Calculated properties

formula & space group & system & functional & remark & isotropic ²⁹Si hyperfine coupling a [MHz] & axial ²⁹Si hyperfine coupling b (A∥ = a + 2b) [MHz] \\
\hline
diamond cubic silicon & Fd-3m & zinc–arsenic complex (Zn$_{Si}$–As$_{Si}$), charge 0, spin 1/2, about Cs symmetry, nucleus: Si with 4 Si at 2.36 to 2.37 Å, 3.83 Å from the atom with the most spin, mean of 2 alike & PBEsol on HSE06 geometries & the isotropic part lacks core polarization & -9.30 & -3.59 \\